{"compound": "Pb-doped, O-deficient anatase TiO₂ (1 Pb_Ti + 1 V_O in 16 f.u.)", "system": "stress-free Pm cell, most stable ordering found, in the frame of the ideal anatase cell with a ≤ b", "method": "DFT-LDA", "remark": "the same calculation in PBEsol on the r2SCAN+rVV10 structure missed its lab check", "high-frequency dielectric constant along a": 6.67, "optical dielectric constant along the b axis": 6.82, "ε∞ along c": 6.24}
{"compound": "perovskite-type GdScO₃", "system": "(001)-oriented film under -1% biaxial strain, space group P21/m, pseudocubic setting with a ≤ b", "method": "GGA-PBEsol", "remark": "the same calculation in PBEsol on the r2SCAN+rVV10 structure missed its lab check", "high-frequency dielectric constant along a": 4.94, "optical dielectric constant along the b axis": 4.67, "ε∞ along c": 4.94}
{"compound": "a (110) superlattice of perovskite SrTiO3 and BaTiO3", "system": "1 and 3 cation planes in turn, stress-free, space group Pm, pseudocubic axes a ≤ b", "method": "PBEsol on r2SCAN+rVV10 geometries", "remark": "this method missed its lab check", "high-frequency dielectric constant along a": 5.99, "optical dielectric constant along the b axis": 5.99, "ε∞ along c": 6.09}
{"compound": "perovskite SrHfO₃:Mg,La (1 Mg_Hf + 2 La_Sr per 8 f.u.)", "system": "minimum-energy configuration among those sampled, fully optimized, P1 symmetry, a ≤ b ≤ c in pseudocubic notation", "method": "PBEsol on r2SCAN+rVV10 geometries", "remark": "this method missed its lab check", "high-frequency dielectric constant along a": 4.45, "optical dielectric constant along the b axis": 4.50, "ε∞ along c": 4.51}